triclinic ordered Sn$_{0.25}$Ge$_{0.75}$O in P1 by revTPSS (remark: doubtful: it includes the strain energy of another functional's geometry) → enthalpy of mixing ΔH$_{mix}$ from the Pca21 end members GeO and SnO -5.861 meV atom⁻¹
ZrCu2Sn in P63/mmc, Hf substituting for Zr, 1 in 8 by GGA-PBEsol → substitutional energy 0.32 eV